Compound, Space group, Case, Theory, Remark, LTC at 300 K with the defect modelled solely by changes in interatomic force constants [W m-1 K-1]
4H-SiC, P63mc, "Ir on Si's site, 4H polytype, hexagonal (h) Si site, charge +1, no free-carrier scattering, 1e20 defects/cm³, averaged over directions", PBEsol (partly with r²SCAN force constants) + T-matrix and Boltzmann transport, "the same calculation in r2SCAN missed its lab check on dopants that give free carriers; the defect's scattering is probably a little low; from a small supercell, whose images affect the defect strongly; the force constants are rough", 302